rhombohedral VLiF3 (R-3c, #167) by PBE => atomic volume 11.6 Å³ per atom
monoclinic Ga5Co2Ge (C2/m, #12) by r2SCAN => atomic volume 15.4 Å³ per atom
monoclinic VKTe2 (P2_1/m, #11) by PBE => atomic volume 29.5 Å³ per atom
cubic Cu6YO8Cl (Fm-3m, #225) by r2SCAN => atomic volume 12.1 Å³ per atom
tetragonal NiBa2F6 (I4/mmm, #139) by r²SCAN+rVV10 => atomic volume 14.6 Å³ per atom
monoclinic Co2CuLi2O6 (C2/m, #12) by r²SCAN+U => atomic volume 8.9 Å³ per atom
triclinic SbSe2F6 (P-1, #2) by r²SCAN+D4 => atomic volume 16.9 Å³ per atom
orthorhombic Ti2BaRaSe6 (Pmc2_1, #26), without spin polarization by HSEsol => atomic volume 25.8 Å³ per atom